First-principles data

According to LDA, rhombohedral TaSeS in No. 160 (2/2 SL) has a density of states within about 0.4 eV of the Fermi level of 0.499 states/eV per atom.

According to SCAN, La4GeSi3 in Pmm2 has a density of states within about 0.4 eV of the Fermi level of 0.755 states/eV per atom.

According to LDA, Pd4NiCu3 in P4/mmm has a density of states within about 0.4 eV of the Fermi level of 1.049 states/eV per atom, a spin polarisation near the Fermi level of -27.33 %, a largest spin moment on one atom of 0.765 μB, a magnetocrystalline anisotropy (positive for an easy axis) of -0.022 meV/atom, a magnetocrystalline anisotropy per volume (positive for an easy axis) of -0.276 MJ/m³ and an orbital moment of the most magnetic element of 0.088 μB.

According to GGA-PBEsol, orthorhombic Ga4InAlAu2La2 in No. 25 (2/2 SL) has a density of states within about 0.4 eV of the Fermi level of 0.299 states/eV per atom.

According to GGA-PBEsol, orthorhombic MoVB3 in No. 38 (1/1 SL) has a density of states within about 0.4 eV of the Fermi level of 0.390 states/eV per atom.

At the optB88-vdW level, trigonal In3Pd2 in No. 164 shows a density of states within about 0.4 eV of the Fermi level of 0.296 states/eV per atom.

According to HISS, orthorhombic InZrHfMg in No. 51 (1/1 SL) has a density of states within about 0.4 eV of the Fermi level of 0.637 states/eV per atom.

At the r²SCAN level, orthorhombic SiGe3C in No. 44 shows a density of states within about 0.4 eV of the Fermi level of 0.040 states/eV per atom.

According to GGA-PBEsol, tetragonal Cu3CoCd4 in No. 123 has a density of states within about 0.4 eV of the Fermi level of 0.512 states/eV per atom, a spin polarisation near the Fermi level of -36.27 %, a largest spin moment on one atom of 1.104 μB, a magnetocrystalline anisotropy (positive for an easy axis) of 0.023 meV/atom, a magnetocrystalline anisotropy per volume (positive for an easy axis) of 0.239 MJ/m³ and an orbital moment of the most magnetic element of 0.139 μB.

According to r²SCAN, tetragonal InTlNb6 in No. 115 (2/2 SL) has a density of states within about 0.4 eV of the Fermi level of 1.223 states/eV per atom.

At the r²SCAN+rVV10 level, cubic PbTi3 in No. 223 (remark: doubtful: the cells may be in different spin or electronic states, so their differences needn't come from the stated change) shows a density of states within about 0.4 eV of the Fermi level of 0.793 states/eV per atom.

According to GGA-PBEsol, tetragonal Ga4Pt4YLa in No. 129 (2/2 SL) has a density of states within about 0.4 eV of the Fermi level of 0.557 states/eV per atom.